compound	system	theory	remark	O K-edge absorption cross section at the 1st of 2 peaks [Mb]	absolute height of the 2nd of 2 peaks in the oxygen K-edge absorption spectrum [Mb]
amorphous InGaZnO4 with a low mass density of 4.75 g cm⁻³	O atom (neighbours Ga at 1.82 Å (which has 3 O), Zn at 1.94 Å (4 O), In at 2.07 Å (5 O); 2.84 Å from the defect) at an O vacancy (charge 0; the missing O was bonded to 2 In and 1 Ga; nearest metals In at 1.7 Å, Ga at 1.7 Å, In at 1.8 Å, Zn at 3.4 Å and In at 3.8 Å), spectrum broadened by 1 eV, photon energies calibrated using the experimental ZnO peak	r2SCAN with half a core hole	not checked against measurements; a learned potential made the glass	1.15	0.59